CaLaFeCrO6 (space group Pc) by r2SCAN+U → K/G 2.00, longitudinal elastic wave velocity (vl) 7.44 km s⁻¹, vt 4.08 km s⁻¹, Debye sound velocity vD 4.54 km s⁻¹, ΘD 601 K, minimum lattice thermal conductivity 1.7 W m⁻¹ K⁻¹
Sr2MgIr4Ga3 (space group P-4m2) by r2SCAN (remark: metallic, and in good metals electrons carry most of the heat) → K/G 2.72, longitudinal elastic wave velocity (vl) 4.10 km s⁻¹, vt 2.04 km s⁻¹, Debye sound velocity vD 2.29 km s⁻¹, ΘD 254 K, minimum lattice thermal conductivity 0.63 W m⁻¹ K⁻¹